Compound, Symmetry, Functional, Result
cubic Mo2ZnO4, Fd-3m, r2SCAN+U, mean Bader basin volume V_Bader of Zn 11.2 Å³; mean Bader basin volume V_Bader of Mo 12.0 Å³; mean Bader basin volume V_Bader of O 12.2 Å³
monoclinic UCr2Na3Se6, C2/m, r2SCAN, mean Bader basin volume V_Bader of Na 9.5 Å³; mean Bader basin volume V_Bader of Cr 11.6 Å³; mean Bader basin volume V_Bader of U 20.9 Å³; mean Bader basin volume V_Bader of Se 33.5 Å³
tetragonal In2CdPo4, I-4, r2SCAN+rVV10, mean Bader basin volume V_Bader of Cd 26.5 Å³; mean Bader basin volume V_Bader of In 27.4 Å³; mean Bader basin volume V_Bader of Po 45.9 Å³
hexagonal InNi2, -, r2SCAN, mean Bader basin volume V_Bader of Ni 12.8 Å³; mean Bader basin volume V_Bader of In 15.2 Å³
monoclinic scandium sesquiselenide (Sc2Se3), P21/m, r2SCAN+rVV10, mean Bader basin volume V_Bader of Sc 10.8 Å³; mean Bader basin volume V_Bader of Se 33.3 Å³
tetragonal TBCCO-2234 (Tl2Ba2Ca3Cu4O12), I4/mmm, r2SCAN+U, mean Bader basin volume V_Bader of Tl 19.0 Å³; mean Bader basin volume V_Bader of Ba 22.5 Å³; mean Bader basin volume V_Bader of Ca 11.1 Å³; mean Bader basin volume V_Bader of Cu 10.7 Å³; mean Bader basin volume V_Bader of O 13.1 Å³
Sc2MnCo5B2, P4/mbm, r2SCAN, mean Bader basin volume V_Bader of Sc 9.5 Å³; mean Bader basin volume V_Bader of Mn 12.1 Å³; mean Bader basin volume V_Bader of Co 12.8 Å³; mean Bader basin volume V_Bader of B 8.5 Å³
orthorhombic Ga2InN3, Cmc21, r2SCAN, mean Bader basin volume V_Bader of In 14.5 Å³; mean Bader basin volume V_Bader of Ga 9.4 Å³; mean Bader basin volume V_Bader of N 14.1 Å³